First-principles data

formula, space group, method, result
BaMnSi2S6, C2/c, r²SCAN, second-order elastic constant C46 -0.5 GPa
TlPuO2(CO3), P63/mmc, r²SCAN, in-plane (ab) hole effective mass 29 mₑ